First-principles data

With r2SCAN+rVV10, we obtain for a C atom (in a molecule with no bond to the surface; bonded to 3 H and C) of intact adsorbed EtI on amorphous SiO2 with 4.1 OH per nm² (coverage 0.69 per nm²) (remark: one small patch, and a learned potential made the glass; the surface is metastable, as it has a lower form) a min. C-H bond distance of 1.09 Å, a longest C–H bond of 1.10 Å, a C–C bond length of 1.50 Å and a vertical offset Δz from the highest non-H atom of the pre-adsorption surface of -1.2 Å.